According to r2SCAN, Hf23N12Pd (Pmm2) (treated as non-magnetic) has a ρ of 13.20 g/cm3, a cohesion energy of 7.05 eV/atom and a DOS at the Fermi level of 0.435 per eV per atom. At the r²SCAN+rVV10 level, Hf2VTe2 (I4/mmm) shows a largest atomic magnetic moment of 1.71 μ_B, a μ_0M of 0.00 T, a spin polarization ratio at the Fermi energy (absolute value) of 0.00 % and a FM stabilisation energy against the most favourable competing order of -9 meV per magnetic atom. According to r2SCAN, Cu7Ni5 (P-3m1) has a formation enthalpy of 0.01 eV/atom. At the r2SCAN level, a dilute Cu solute in A15 Cr shows a misfit volume of Cu of -0.5 Å3. According to r2SCAN, double perovskite Ca2LuNbO6(10-1) has an E_surf of 1.25 J/m2. At the r²SCAN+rVV10 level, Hg2In2Sr (I4/mmm) shows an equilibrium crystal shape (ECS) elongation of 1.16, a Wulff shape flatness of 1, a surface energy weighted by Wulff facet area fractions of 0.73 J/m2, a formation energy of a 5 nm nanoparticle of -0.280 eV/atom and a Wadell sphericity of the Wulff polyhedron of 0.93. At the band alignment in G0W0 (on r²SCAN's bands) level, ordered Ga0.75Al0.25N(001) (Pm) shows a G₀W₀ ionisation potential (IP) of 7.19 eV, an electron affinity χ at the G_0W_0 level of 3.07 eV, a G₀W₀ band-edge margin for HER at pH 7 of 0.95 eV, an O₂/H₂O redox energy at pH 7 relative to the G0W0 quasiparticle VBM of 1.93 eV and a limiting driving force for water splitting at pH 7 on the most stable surface (G0W0) of 0.95 eV. At the r²SCAN+D4 level, Bi2S2Se (R3m) shows an average volume per atom of 27.3 Å^3/atom. According to r2SCAN, F4Li2Zn(001) (P4122) has an E_surf of 0.56 J/m2. At the r2SCAN level, CdPd2Pt (Cmmm) shows a formation enthalpy of -0.29 eV/atom. According to r²SCAN+U, pyrochlore O7V2Y2 has a formation enthalpy of -3.21 eV/atom. At the r²SCAN+rVV10 level, Ga2GeTe(101) (I-42d) (remark: may be polar) shows an E_surf of 0.84 J/m2. According to r2SCAN, CoFeLa2O8Sr2 (Cmmm) has a largest atomic magnetic moment of 3.72 μ_B, a μ_0M of 0.00 T and a FM stabilisation energy against the most favourable competing order of -24 meV per magnetic atom. According to HSE06, as a correction to r²SCAN, Al2GeMgN4(010) (Pmn21) (atoms: as cut) has an ionization potential from the HSE06 hybrid functional of 6.52 eV and an EA (HSE06) of 1.65 eV. At the HSEsol level, Zn8Ge8Sb15P (C2) shows an average volume per atom of 27.1 Å^3/atom. According to RPBE against the same structure relaxed again, CaAl2O4 (P21) (compare: structure) has a RPBE energy relative to the lower-energy structure reported for its trial of -52 meV per atom. According to PET-MAD, by classical dynamics, N3Sc2Zr (Immm) (temperature: 1600) has a mean CLTE, 300 K to 1600 K (MD, universal potential) of 9.8 ppm/K. According to r2SCAN, Nb3S3Ta6Te2 (P21/m) has a ρ of 10.67 g/cm3, a formation energy with respect to competing phases of 10 meV per atom, a cohesion energy of 6.36 eV/atom and a DOS at the Fermi level of 0.46 per eV per atom. According to r2SCAN, Cd5Gd (Cmmm) has an average volume per atom of 23.1 Å^3/atom. At the r²SCAN+rVV10, against HSE06's band edges level, Zn in an interstitial position in CaCd2Sb2 (P-3m1) shows a depth of the donor charge transition level from the CBM of 0.56 eV and a deepest defect energy level (above the VBM or below the CBM, whichever is closer) of 0.24 eV. At the r2SCAN level, the (111) surface of B2 PdAl (Pm-3m) shows an E_surf of 1.56 J/m2. At the r2SCAN level, GdMo5O8 (P21/c) shows a ρ of 7.99 g/cm3, a formation energy with respect to competing phases of -18 meV per atom and a cohesion energy of 6.11 eV/atom. At the HSE06 level, Tl5Al3Se8 (P-42m) shows a calculated band gap of 1.07 eV. According to r2SCAN, ordered MgSe0.2S0.8 (R-3m) has an average volume per atom of 18.2 Å^3/atom.